First-principles data

Task: estimate the DFT-PBEsol result for H2CdGeO4 in Pm, No. 6 ((001) biaxial strain, ε = -1%).
Answer: unit cell dimension a 4.529 Å, cell length b 3.010 Å, lattice parameter c 5.179 Å, D_calc 5.909 g cm⁻³, ⟨d_NN⟩ 1.397 Å and smallest first-neighbour distance of hydrogen 1.072 Å